{"formula": "LaCuBeSi2S7", "sg": "P31, no. 144", "case": "(10-11) surface plane", "xc": "r2SCAN meta-GGA", "remark": "may be polar", "surface energy σ [J m-2]": 0.50}
{"formula": "ordered Cd1.5Zn6.5OS7", "sg": "P-4m2, no. 115", "case": "(100) surface plane", "xc": "r2SCAN meta-GGA", "surface energy σ [J m-2]": 0.57}
{"formula": "Mg2ZnSeS2", "sg": "Cmc21, no. 36", "case": "(010) surface plane", "xc": "r2SCAN meta-GGA", "surface energy σ [J m-2]": 0.54}
{"formula": "TmNi2RuBe2", "sg": "Cmmm", "case": "(150) surface, no spin", "xc": "r2SCAN meta-GGA", "surface energy σ [J m-2]": 2.33}
{"formula": "Ti6IrGa", "sg": "Pm-3, no. 200", "case": "(321) surface plane", "xc": "DFT (PBEsol)", "surface energy σ [J m-2]": 2.25}
{"formula": "MnFe6CoRhPt", "sg": "P4mm, no. 99", "case": "(110) surface plane", "xc": "r2SCAN meta-GGA", "surface energy σ [J m-2]": 2.28}
{"formula": "HoCoNi2Be2", "sg": "Cmmm, no. 65", "case": "(021) surface plane", "xc": "r2SCAN meta-GGA", "surface energy σ [J m-2]": 2.26}
{"formula": "BaCuSi2BS7", "sg": "P31, no. 144", "case": "(10-11) surface plane", "xc": "r2SCAN meta-GGA", "surface energy σ [J m-2]": 0.37}
{"formula": "SiO2", "sg": "P61, no. 169", "case": "(10-11) surface plane", "xc": "r2SCAN meta-GGA", "remark": "may be polar", "surface energy σ [J m-2]": 1.73, "experiment": "SiO2 (quartz, P3121): surface energy 0.5 J/m² (single crystal, (10-11) face)"}
{"formula": "Li2ZnBe3B2O8", "sg": "P-4, no. 81", "case": "(112) surface plane", "xc": "r2SCAN meta-GGA", "surface energy σ [J m-2]": 1.28}
{"formula": "TiIr5Si", "sg": "P4/mmm, no. 123", "case": "(111) surface plane", "xc": "r2SCAN meta-GGA", "surface energy σ [J m-2]": 2.57}
{"formula": "ordered CaMgHf1.5Zr0.5O6", "sg": "P41, no. 76", "case": "(100) surface plane", "xc": "r2SCAN meta-GGA", "surface energy σ [J m-2]": 1.38}
{"formula": "YCuIn", "sg": "P-62m, no. 189", "case": "(0001) surface plane", "xc": "r2SCAN meta-GGA", "surface energy σ [J m-2]": 1.34}
{"formula": "T2-Ta5SiB2", "sg": "I4/mcm, no. 140", "case": "(001) surface plane, another cut", "xc": "r2SCAN meta-GGA", "surface energy σ [J m-2]": 3.03}
{"formula": "Sc3P", "sg": "Pnma", "case": "(001) surface", "xc": "r2SCAN meta-GGA", "surface energy σ [J m-2]": 1.47}
{"formula": "rocksalt HgO", "case": "(100) surface plane", "xc": "r2SCAN+rVV10", "surface energy σ [J m-2]": 0.75}
{"formula": "Ti3MoN", "sg": "Pm-3m", "case": "(100) surface", "xc": "r2SCAN meta-GGA", "surface energy σ [J m-2]": 2.08}
{"formula": "LaErIr2", "sg": "P4/mmm", "case": "(212) surface", "xc": "DFT (PBEsol)", "surface energy σ [J m-2]": 1.37}
{"formula": "Sc3MgN", "sg": "Pm-3m", "case": "(210) surface", "xc": "r2SCAN meta-GGA", "surface energy σ [J m-2]": 1.63}
{"formula": "Y3CoNi2Al3", "sg": "P-62m, no. 189", "case": "(10-10) surface plane, no spin", "xc": "DFT (PBEsol)", "surface energy σ [J m-2]": 1.58}
{"formula": "Gd3MgO", "sg": "Pm-3m, no. 221", "case": "(111) surface plane", "xc": "r2SCAN meta-GGA", "surface energy σ [J m-2]": 0.90}
{"formula": "NaLiSrSiO4", "sg": "I-4, no. 82", "case": "(100) surface plane", "xc": "r2SCAN meta-GGA", "surface energy σ [J m-2]": 0.80}
{"formula": "Y2InAs2", "sg": "P4/nmm", "case": "(001) surface", "xc": "r2SCAN meta-GGA", "surface energy σ [J m-2]": 0.26}
{"formula": "ZrOsB", "sg": "I41md", "case": "(110) surface", "xc": "r2SCAN meta-GGA", "remark": "perhaps lowered by a distortion", "surface energy σ [J m-2]": 1.57}